Simulation summary

At the r²SCAN level, Zn$_{3}$Au$_{4}$Sr$_{2}$Si (P$\bar{4}$m2) shows a density of states at the Fermi energy including spin-orbit interaction of 0.31 per eV per atom.